DFT results

An In atom (bonded to 6 O; 3.48 Å from the defect) at an O vacancy holding one H (charge -1; as H on metal; the missing O was bonded to 2 In and 1 Zn; nearest metals In at 1.8 Å, In at 1.8 Å, Zn at 2.0 Å, Ga at 3.0 Å and Ga at 3.4 Å) in amorphous InGaZnO4 generated with a cooling rate of 3 K/ps was studied in r2SCAN (remark: not checked against measurements; a learned potential made the glass; metals trap two of the electrons, and in HSE06 such forms are almost never as stable as charge +1; without the cell's charged background, about 0.2 eV higher per unit of positive charge; with the core hole its sign may differ), where its initial-state In 1s binding-energy shift (relative to its element's mean in the defect-free film) equals -0.31 eV and its initial-state In 1s binding-energy shift (relative to the same atom without the defect) equals 0.04 eV.